Simulation summary

With DFT-r2SCAN, we obtain for BaCu2O2 [I41/amd] (on the lattice of SrCu2O2) a calculated lowest direct bandgap of 1.603 eV.
With vdW-DF-cx, we obtain for AlGaS$_2$Se [Cmc2$_1$, orthorhombic] (+0.8% biaxial strain in the (010) plane) a calculated lowest direct bandgap of 2.389 eV.
Calculations on CO2 [Pbcn] (at 1.5 GPa) with evGW0@r2SCAN yield a calculated lowest direct bandgap of 11.02 eV.
Calculations on kesterite CZTS (+2.4% biaxial strain in the (110) plane, other dimensions held) with DFT-HSE06 yield a calculated lowest direct bandgap of 1.381 eV.